{"compound": "Fe + Te system (two neutral atoms in free space)", "system": "lowest-energy electronic solution found, head-on encounter, energy as E_CM", "method": "scalar-relativistic MP2", "remark": "not checked against measurements", "turning-point distance for a collision energy of 3000 eV [Å]": 0.4443}
{"compound": "an isolated pair of neutral C and Al atoms", "system": "lowest electronic state found, head-on collision, by centre-of-mass energy", "method": "scalar-relativistic PBE0", "remark": "not checked against measurements", "turning-point distance for a collision energy of 1 eV [Å]": 1.413, "turning-point distance for a collision energy of 3 eV [Å]": 1.338, "turning-point distance for a collision energy of 10 eV [Å]": 1.180, "turning-point distance for a collision energy of 30 eV [Å]": 0.938, "turning-point distance for a collision energy of 100 eV [Å]": 0.656, "turning-point distance for a collision energy of 300 eV [Å]": 0.4576}
{"compound": "Rb + Sb system (two neutral atoms in free space)", "system": "lowest-energy electronic solution found, head-on encounter, energy as E_CM", "method": "scalar-relativistic r2SCAN", "remark": "not checked against measurements", "turning-point distance for a collision energy of 1000 eV [Å]": 0.691, "turning-point distance for a collision energy of 3000 eV [Å]": 0.485}
{"compound": "N + Tl system (two neutral atoms in free space)", "system": "lowest-energy electronic solution found, head-on encounter, energy as E_CM", "method": "scalar-relativistic LDA", "remark": "not checked against measurements", "turning-point distance for a collision energy of 300 eV [Å]": 0.690, "turning-point distance for a collision energy of 1000 eV [Å]": 0.4822, "turning-point distance for a collision energy of 3000 eV [Å]": 0.3225}
{"compound": "an isolated pair of neutral Hf and Au atoms", "system": "lowest electronic state found, head-on collision, by centre-of-mass energy", "method": "scalar-relativistic LDA", "remark": "not checked against measurements; lacks spin-orbit coupling, which matters here", "turning-point distance for a collision energy of 1 eV [Å]": 1.876, "turning-point distance for a collision energy of 3 eV [Å]": 1.812, "turning-point distance for a collision energy of 10 eV [Å]": 1.669, "turning-point distance for a collision energy of 30 eV [Å]": 1.474, "turning-point distance for a collision energy of 100 eV [Å]": 1.224}
{"compound": "Li + Os system (two neutral atoms in free space)", "system": "lowest-energy electronic solution found, head-on encounter, energy as E_CM", "method": "scalar-relativistic Hartree-Fock", "remark": "not checked against measurements", "turning-point distance for a collision energy of 300 eV [Å]": 0.537, "turning-point distance for a collision energy of 1000 eV [Å]": 0.3521, "turning-point distance for a collision energy of 3000 eV [Å]": 0.2206}
{"compound": "Cu + Sb system (two neutral atoms in free space)", "system": "lowest-energy electronic solution found, head-on encounter, energy as E_CM", "method": "scalar-relativistic r2SCAN", "remark": "not checked against measurements", "turning-point distance for a collision energy of 1000 eV [Å]": 0.628, "turning-point distance for a collision energy of 3000 eV [Å]": 0.4534}
{"compound": "Ge + W system (two neutral atoms in free space)", "system": "lowest-energy electronic solution found, head-on encounter, energy as E_CM", "method": "scalar-relativistic CCSD(T)", "remark": "not checked against measurements; lacks spin-orbit coupling, which matters here; less sure, as one determinant describes the pair poorly", "turning-point distance for a collision energy of 30 eV [Å]": 1.389}
{"compound": "Zn + Hf system (two neutral atoms in free space)", "system": "lowest-energy electronic solution found, head-on encounter, energy as E_CM", "method": "scalar-relativistic LDA", "remark": "not checked against measurements; lacks spin-orbit coupling, which matters here", "turning-point distance for a collision energy of 1 eV [Å]": 2.034, "turning-point distance for a collision energy of 3 eV [Å]": 1.875, "turning-point distance for a collision energy of 10 eV [Å]": 1.623, "turning-point distance for a collision energy of 30 eV [Å]": 1.361, "turning-point distance for a collision energy of 100 eV [Å]": 1.092}
{"compound": "B + Cu system (two neutral atoms in free space)", "system": "lowest-energy electronic solution found, head-on encounter, energy as E_CM", "method": "scalar-relativistic ωB97M-V", "remark": "not checked against measurements", "turning-point distance for a collision energy of 1000 eV [Å]": 0.3219, "turning-point distance for a collision energy of 3000 eV [Å]": 0.1982}
{"compound": "C + Ir system (two neutral atoms in free space)", "system": "lowest-energy electronic solution found, head-on encounter, energy as E_CM", "method": "scalar-relativistic PBE0", "remark": "not checked against measurements", "turning-point distance for a collision energy of 300 eV [Å]": 0.646, "turning-point distance for a collision energy of 1000 eV [Å]": 0.445, "turning-point distance for a collision energy of 3000 eV [Å]": 0.2967}
{"compound": "Si + Ba system (two neutral atoms in free space)", "system": "lowest-energy electronic solution found, head-on encounter, energy as E_CM", "method": "scalar-relativistic MP2", "remark": "not checked against measurements", "turning-point distance for a collision energy of 1 eV [Å]": 2.101, "turning-point distance for a collision energy of 3 eV [Å]": 1.944, "turning-point distance for a collision energy of 10 eV [Å]": 1.700, "turning-point distance for a collision energy of 30 eV [Å]": 1.439, "turning-point distance for a collision energy of 100 eV [Å]": 1.124, "turning-point distance for a collision energy of 300 eV [Å]": 0.820}